Calculated properties

compound	space group	theory	result
ScGa2AlO6	C2/c	r2SCAN	mean Bader charge (Sc) 2.10 e; mean Bader charge (Ga) 1.94 e; mean Bader charge (Al) 2.60 e; mean Bader charge (O) -1.43 e
RhZnSn	P4/nmm	r2SCAN	mean Bader charge (Rh) -0.84 e; mean Bader charge (Zn) 0.25 e; mean Bader charge (Sn) 0.58 e
Sr2GaSn	Amm2	r2SCAN	mean Bader charge (Sr) 1.33 e; mean Bader charge (Ga) -1.16 e; mean Bader charge (Sn) -1.51 e
ordered Cs0.5Li0.5BBr4	R-3	r²SCAN+rVV10	mean Bader charge (Cs) 0.85 e; mean Bader charge (Li) 0.92 e; mean Bader charge (B) 1.51 e; mean Bader charge (Br) -0.60 e
RbPu3F10	C2/m	r²SCAN+U	mean Bader charge (Rb) 0.92 e; mean Bader charge (Pu) 2.36 e; mean Bader charge (F) -0.80 e
HfMn2Pt8	C2/m	r2SCAN	mean Bader charge (Hf) 2.00 e; mean Bader charge (Mn) 1.03 e; mean Bader charge (Pt) -0.51 e
La2Ir2In	P4/mbm	r2SCAN	mean Bader charge (La) 1.45 e; mean Bader charge (Ir) -1.38 e; mean Bader charge (In) -0.13 e
C12H24MnN6O8	P-1	r²SCAN+rVV10	mean Bader charge (N) -1.33 e; mean Bader charge (H) 0.33 e; mean Bader charge (Mn) 1.56 e; mean Bader charge (C) 0.74 e; mean Bader charge (O) -1.29 e
Pd2CuZn9	P-1	r2SCAN	mean Bader charge (Pd) -0.56 e; mean Bader charge (Cu) -0.11 e; mean Bader charge (Zn) 0.14 e
Sr3Mg2Cu4	C2/m	r2SCAN	mean Bader charge (Sr) 1.24 e; mean Bader charge (Mg) 1.04 e; mean Bader charge (Cu) -1.45 e
TlH4Cl	C2/m	r²SCAN+rVV10	mean Bader charge (Tl) 0.76 e; mean Bader charge (H) -0.01 e; mean Bader charge (Cl) -0.73 e
Sr4CoRuO8	Cmmm	r²SCAN+U	mean Bader charge (Sr) 1.60 e; mean Bader charge (Co) 1.74 e; mean Bader charge (Ru) 2.07 e; mean Bader charge (O) -1.28 e